According to r2SCAN, TiWC2 (space group I41/amd) has a density of 10.46 g/cm³, an energy above competing phases of 111 meV/atom, a cohesive energy of 7.47 eV/atom and a states at Fermi level of 0.38 per eV per atom.